Calculated properties

Crystal; Symmetry; Theory; Static dielectric constant; experiment
BaZr3O4F6; Fm-3m; r²SCAN; 15.7; -
Sc4Ti3O12; P-1; r²SCAN; 30.5; -
hexagonal LaZnAl11O19; P63mc; r²SCAN; 12.5; -
Sr4OBr6; P63mc; r²SCAN and r²SCAN+rVV10; 8.1; -
CsSm2CuSe4; Cmcm; r²SCAN and r²SCAN+rVV10; 14.5; -
monoclinic AlNbO4 (aluminum niobate); C2/m; r²SCAN; 12.7; -
trigonal NiGeTeO6; P-31c; r²SCAN+U and HSE06; 9.6; -
hexagonal Cs3Fe2F9; P63/mmc; r²SCAN+U and HSE06; 6.8; -
monoclinic LaHo3S6; P21/m; r²SCAN; 15.9; -
monoclinic lanthanum disulfide; -; r²SCAN; 19.0; -
trigonal BiZrTaO6; P-31c; r²SCAN; 110.0; -
orthorhombic GeB4O7; Pmn21; r²SCAN; 10.6; -
tetragonal ZnBeTe2; I-42d; r²SCAN and r²SCAN+rVV10; 9.4; -
monoclinic Bi3MnO7; Pm; r²SCAN+U and HSE06; 29.1; -
rhombohedral SiO2 (silica); R-3; r²SCAN; 3.2; SiO2 (amorphous, vitreous silica): static permittivity 3.8 (293 K)
monoclinic LaMnTeO6; C2/c; r²SCAN+U and HSE06; 15.7; -